Crystal & Space group & Method & Result \\
\hline
Cu2In2Te3S & C2 & r2SCAN+rVV10 & u_rms(Cu) along a at 298 K 0.134 Å; rms displacement of Cu along the b axis at 298 K 0.136 Å; root-mean-square displacement of copper along the c axis at 298 K 0.137 Å; u_rms(In) along a at 298 K 0.115 Å; rms displacement of In along the b axis at 298 K 0.118 Å; root-mean-square displacement of indium along the c axis at 298 K 0.116 Å \\
Sr(VO)2(PO4)2 & Fdd2 & r2SCAN+U & u_rms(Sr) along a at 298 K 0.085 Å; rms displacement of Sr along the b axis at 298 K 0.092 Å; root-mean-square displacement of strontium along the c axis at 298 K 0.077 Å; u_rms(V) along a at 298 K 0.065 Å; rms displacement of V along the b axis at 298 K 0.064 Å; root-mean-square displacement of vanadium along the c axis at 298 K 0.064 Å \\
MnAlCr2Se6 & #146 & DFT-r2SCAN & root-mean-square displacement of selenium along the c axis at 298 K 0.093 Å; root-mean-square displacement of selenium perpendicular to the c axis at 298 K 0.086 Å \\
Cu2Ge2AsP3 & #5 & DFT-r2SCAN & u_rms(Cu) along a at 298 K 0.098 Å; rms displacement of Cu along the b axis at 298 K 0.102 Å; root-mean-square displacement of copper along the c axis at 298 K 0.095 Å; u_rms(Ge) along a at 298 K 0.095 Å; rms displacement of Ge along the b axis at 298 K 0.093 Å; root-mean-square displacement of germanium along the c axis at 298 K 0.093 Å \\
Cu2HgSnSe2S2 & #42 & DFT-r2SCAN & u_rms(Cu) along a at 298 K 0.143 Å; rms displacement of Cu along the b axis at 298 K 0.131 Å; root-mean-square displacement of copper along the c axis at 298 K 0.146 Å; u_rms(Hg) along a at 298 K 0.163 Å; rms displacement of Hg along the b axis at 298 K 0.148 Å; root-mean-square displacement of mercury along the c axis at 298 K 0.148 Å \\
Ba(ClO3)2 & Fdd2 & DFT-r2SCAN & u_rms(Ba) along a at 298 K 0.118 Å; rms displacement of Ba along the b axis at 298 K 0.106 Å; root-mean-square displacement of barium along the c axis at 298 K 0.118 Å; u_rms(Cl) along a at 298 K 0.124 Å; rms displacement of Cl along the b axis at 298 K 0.140 Å; root-mean-square displacement of chlorine along the c axis at 298 K 0.153 Å \\
Ti(H2PO4)(PO4) & P21/c & r2SCAN+rVV10 & u_rms(Ti) along a at 298 K 0.069 Å; rms displacement of Ti along the b axis at 298 K 0.069 Å; root-mean-square displacement of titanium along the c axis at 298 K 0.080 Å; u_rms(H) along a at 298 K 0.180 Å; rms displacement of H along the b axis at 298 K 0.227 Å; root-mean-square displacement of hydrogen along the c axis at 298 K 0.182 Å \\
CdZnTe2 & #8 & r2SCAN+rVV10 & u_rms(Te) along a at 298 K 0.120 Å; rms displacement of Te along the b axis at 298 K 0.124 Å; root-mean-square displacement of tellurium along the c axis at 298 K 0.122 Å \\
RbWO(P2O7) & #14 & r2SCAN+U & u_rms(Rb) along a at 298 K 0.143 Å; rms displacement of Rb along the b axis at 298 K 0.128 Å; root-mean-square displacement of rubidium along the c axis at 298 K 0.136 Å; u_rms(W) along a at 298 K 0.070 Å; rms displacement of W along the b axis at 298 K 0.087 Å; root-mean-square displacement of tungsten along the c axis at 298 K 0.081 Å \\
Cu2CdGeSe3S & Cm & DFT-r2SCAN & u_rms(Cu) along a at 298 K 0.136 Å; rms displacement of Cu along the b axis at 298 K 0.131 Å; root-mean-square displacement of copper along the c axis at 298 K 0.136 Å; u_rms(Cd) along a at 298 K 0.124 Å; rms displacement of Cd along the b axis at 298 K 0.124 Å; root-mean-square displacement of cadmium along the c axis at 298 K 0.133 Å \\
CdSnSbP & Cc & r2SCAN+rVV10 & u_rms(Cd) along a at 298 K 0.134 Å; rms displacement of Cd along the b axis at 298 K 0.134 Å; root-mean-square displacement of cadmium along the c axis at 298 K 0.138 Å; u_rms(Sn) along a at 298 K 0.110 Å; rms displacement of Sn along the b axis at 298 K 0.110 Å; root-mean-square displacement of tin along the c axis at 298 K 0.105 Å \\
In(NO3)3 & #9 & DFT-r2SCAN & u_rms(O) along a at 298 K 0.183 Å; rms displacement of O along the b axis at 298 K 0.177 Å; root-mean-square displacement of oxygen along the c axis at 298 K 0.175 Å \\
BAsO3 & #14 & r2SCAN+rVV10 & u_rms(B) along a at 298 K 0.097 Å; rms displacement of B along the b axis at 298 K 0.101 Å; root-mean-square displacement of boron along the c axis at 298 K 0.095 Å; u_rms(As) along a at 298 K 0.103 Å; rms displacement of As along the b axis at 298 K 0.093 Å; root-mean-square displacement of arsenic along the c axis at 298 K 0.088 Å \\
Zr3CN2 & Immm & DFT-r2SCAN & u_rms(N) along a at 298 K 0.062 Å; rms displacement of N along the b axis at 298 K 0.061 Å; root-mean-square displacement of nitrogen along the c axis at 298 K 0.062 Å \\
Cu2InAlSe2S2 & #5 & DFT-r2SCAN & u_rms(S) along a at 298 K 0.095 Å; rms displacement of S along the b axis at 298 K 0.098 Å; root-mean-square displacement of sulfur along the c axis at 298 K 0.095 Å \\
MgCd2Se3 & Imm2 & r2SCAN+rVV10 & u_rms(Mg) along a at 298 K 0.134 Å; rms displacement of Mg along the b axis at 298 K 0.132 Å; root-mean-square displacement of magnesium along the c axis at 298 K 0.138 Å; u_rms(Cd) along a at 298 K 0.146 Å; rms displacement of Cd along the b axis at 298 K 0.144 Å; root-mean-square displacement of cadmium along the c axis at 298 K 0.153 Å \\
ZnInGaTe2Se2 & #1 & r2SCAN+rVV10 & u_rms(Zn) along a at 298 K 0.123 Å; rms displacement of Zn along the b axis at 298 K 0.123 Å; root-mean-square displacement of zinc along the c axis at 298 K 0.120 Å; u_rms(In) along a at 298 K 0.113 Å; rms displacement of In along the b axis at 298 K 0.113 Å; root-mean-square displacement of indium along the c axis at 298 K 0.115 Å \\
AgAsO2 & #5 & DFT-r2SCAN & u_rms(O) along a at 298 K 0.141 Å; rms displacement of O along the b axis at 298 K 0.114 Å; root-mean-square displacement of oxygen along the c axis at 298 K 0.117 Å \\
MnGa2Se2S2 & #1 & DFT-r2SCAN & u_rms(Se) along a at 298 K 0.106 Å; rms displacement of Se along the b axis at 298 K 0.103 Å; root-mean-square displacement of selenium along the c axis at 298 K 0.109 Å; u_rms(S) along a at 298 K 0.105 Å; rms displacement of S along the b axis at 298 K 0.107 Å; root-mean-square displacement of sulfur along the c axis at 298 K 0.099 Å \\
ZrGeSeS3 & Cmc21 & r2SCAN+rVV10 & u_rms(Se) along a at 298 K 0.088 Å; rms displacement of Se along the b axis at 298 K 0.098 Å; root-mean-square displacement of selenium along the c axis at 298 K 0.094 Å; u_rms(S) along a at 298 K 0.093 Å; rms displacement of S along the b axis at 298 K 0.111 Å; root-mean-square displacement of sulfur along the c axis at 298 K 0.109 Å \\
CsReF6 & #148 & DFT-r2SCAN & root-mean-square displacement of cesium along the c axis at 298 K 0.187 Å; root-mean-square displacement of cesium perpendicular to the c axis at 298 K 0.174 Å; root-mean-square displacement of rhenium along the c axis at 298 K 0.174 Å; root-mean-square displacement of rhenium perpendicular to the c axis at 298 K 0.145 Å; root-mean-square displacement of fluorine along the c axis at 298 K 0.235 Å; root-mean-square displacement of fluorine perpendicular to the c axis at 298 K 0.202 Å \\
IrO2F & Cc & DFT-r2SCAN & u_rms(F) along a at 298 K 0.080 Å; rms displacement of F along the b axis at 298 K 0.082 Å; root-mean-square displacement of fluorine along the c axis at 298 K 0.079 Å \\
SO2 & #41 & r2SCAN+rVV10 & u_rms(S) along a at 298 K 0.194 Å; rms displacement of S along the b axis at 298 K 0.179 Å; root-mean-square displacement of sulfur along the c axis at 298 K 0.189 Å; u_rms(O) along a at 298 K 0.197 Å; rms displacement of O along the b axis at 298 K 0.214 Å; root-mean-square displacement of oxygen along the c axis at 298 K 0.242 Å \\
Al5Sb3Te3 & #25 & r2SCAN+rVV10 & u_rms(Al) along a at 298 K 0.113 Å; rms displacement of Al along the b axis at 298 K 0.108 Å; root-mean-square displacement of aluminum along the c axis at 298 K 0.114 Å; u_rms(Sb) along a at 298 K 0.104 Å; rms displacement of Sb along the b axis at 298 K 0.102 Å; root-mean-square displacement of antimony along the c axis at 298 K 0.105 Å \\